Calculated properties

We ran r²SCAN on monoclinic RbSrSiO3(OH) (P2_1) and found that its electron effective mass at 15° from the c axis is 0.45 m0, its electron effective mass along b is 0.46 m0 and its m_e* at 15° from the (100) plane normal is 0.52 m0.
When monoclinic CsH2AsO3S (Cm) is calculated with r²SCAN, the electron effective mass at 15° from the c axis is 0.44 m0, the electron effective mass along b is 0.70 m0 and the m_e* at 15° from the (100) plane normal is 0.76 m0.